DFT results

According to vdW-DF2, a nanosheet of YFBr$_2$ (space group Immm, #71) (layer count 1) has an electron affinity of 4.0 eV.
According to HSE06, a neutral Ba vacancy in Ba2AuTe2F2 (space group P-4m2) (28-atom cell, from the pure elements) (remark: doubtful: it includes the strain energy of another functional's geometry) has a ΔE$_f$ of 6.0 eV.
At the BLYP level, the (110) surface of OsRuP4 (space group P2/m) (10.1 Å film) shows a calculated E$_{gap}$ of 0.0 eV.
According to r2SCAN, Fe2PtPd (space group P4/mmm) (remark: doubtful: it includes the strain energy of another functional's geometry) has a formation enthalpy of -0.2 eV per atom.
At the BLYP level, CaMg8Y3 (space group P3m1) shows a D(E) averaged from about 0.4 eV below to about 0.4 eV above E$_F$ of 1.000 states/eV per atom.
Experimentally, bulk ScCo (CsCl type, Pm-3m) has a band gap of 0 eV (a metal, no gap). At the HSE06 level, the (110) surface plane of B2 ScCo (6.5 Å thick layer) shows a calculated E$_{gap}$ of 0.0 eV.
At the r2SCAN level, a sulfur atom occupying a selenium lattice site in Y$_6$P$_3$TeSe$_2$ (space group P$\bar{1}$, #2) (1 of 6 replaced) shows a lattice constant a of 4.054 angstrom, a lattice parameter b of 8.249 angstrom, a unit-cell parameter c of 9.187 angstrom, a ⟨d⟩ from the doped site to its 6 NNs of 2.931 angstrom and a change in average atomic volume of -0.589 %.
According to r2SCAN, S substituting for C (next to 2 W) in YWC2 (space group Pnma) (1 in 16) has a substitutional energy of -1.0 eV.